In the lab, NiFe2O4 (trevorite, Fd-3m) shows a refractive index of 2.3 (at 589 nm). PBEsol+DMFT at 600 K with U = 5 eV and no U on the anions, paramagnetic, at long wavelengths gives inverse spinel NiFe2O4 (Imma) (u: 5.0, double counting: following, bands: pbesol, kelvin: 600, wavelength: 633) a static electronic refractive index (DFT+DMFT) of 2.18. r²SCAN+DMFT at 600 K with no U on the anions, paramagnetic, at long wavelengths gives MnVO4 (C2/c) (double counting: following, bands: r2scan, kelvin: 600, wavelength: 633) a static electronic refractive index (DFT+DMFT) of 2.33.